Simulation summary

When silver copper bromide (AgCuBr2) (I-42d, #122) (ion: Ag, by: vacancy) is calculated with the learned potential PET-MAD (on structures that it relaxed and DFT didn't), the Ag vacancy migration barrier from a machine-learned potential is 0.09 eV and the activation energy for silver migration in all three dimensions by the vacancy mechanism, from a machine-learned interatomic potential is 0.17 eV.